First-principles data

compound	space group	case	theory	result
Ba₂RuSnO₆	Fm3̄m	-	DFT (r2SCAN)	density of states within about 0.2 eV of the Fermi level 0.464 states/eV per atom; spin polarisation near the Fermi level -92.48 %; largest spin moment on one atom 1.484 μB
LaPt₅	P6/mmm	-	TPSS	density of states within about 0.2 eV of the Fermi level 0.716 states/eV per atom
Rh₃Si₂	P3̄m1	-3% biaxial strain in the (10-10) plane	DFT (PBEsol)	density of states within about 0.2 eV of the Fermi level 0.226 states/eV per atom; energy relative to the unstrained cell 27.06 meV/atom; mean in-plane stress, positive in tension -10.66 GPa
TiNbCl₆	Fm3̄m	on the lattice of ZrNbCl6	DFT (PBEsol)	density of states within about 0.2 eV of the Fermi level 0.707 states/eV per atom